Crystal & System & Functional & Remark & Result \\
\hline
Y-doped InGaZnO₄ (R3m, 25% of Zn sites substituted, 3.1×10²¹ cm⁻³) & crystal with Ga and Zn in separate layers, periodic array of neutral dopants, at the undoped r2SCAN lattice, site symmetry 3m & r²SCAN & not checked against measurements & average first-shell distance around yttrium 2.120 angstrom; min. NN distance of Y 2.115 angstrom; length of the longest bond between yttrium and its nearest neighbours 2.122 angstrom; off-centre displacement of yttrium 0.01 angstrom; mean nearest-neighbour distance at the substitution site in the pristine host 1.987 angstrom \\
N on O's site in amorphous Ga-Zn oxide (Ga:Zn = 1:2) & charge -1, as a nitride ion, with N bonded to Zn at 1.89 Å, Zn at 1.91 Å, Zn at 1.93 Å, Zn at 1.96 Å & r²SCAN & a learned potential made the glass & highest harmonic frequency from a partial Hessian of the defect atoms only 712 cm-1; Bader charge of that N -1.51 e \\
face-centered cubic rhodium & He interstitial defect, in the lowest-energy configuration along its migration path & r²SCAN & the same calculation in PBEsol missed its lab check & relaxation volume 7.4 Å3 \\
wurtzite GaN with Mg on 4.17% of the cation sites and O on 4.17% of the anion sites & stress-free, one quasi-random Ga46Mg2N46O2 cell, lowest unconstrained path found for polarization reversal in 48 formula units & HSE06 on r2SCAN+rVV10 geometries & - & calculated VBM–CBM gap (at the transition state) 3.00 eV \\